DFT results

Q: What does PBEsol give for Ti2NbIn [Fm-3m]?
A: The bulk modulus B0 is 136 GPa.